## non-crystalline HfO2 carrying 6.7 fluorine atoms per nm² of surface, surface Hf atom (bonded to 5 O and F, and to Cl of the adsorbate; 3.2 Å below the adsorbate-free surface's top heavy atom) beside reacted MoO2Cl2 (split into ClMoO2 (on Hf and O) and Cl (on Hf)), at a coverage of 0.84/nm²
r2SCAN ΔSCF on r2SCAN+rVV10 geometries results
remark: its lab check passed, but had no case like this; one small patch, and a learned potential made the glass; the surface is metastable, as it has a lower form; its calibration, in a metal, may not carry over; other products may be lower; less sure for a transition metal in a compound
BE(Hf 4f7/2) relative to E_vac of the surface prior to adsorption (single-line experimental calibration): 22.15 eV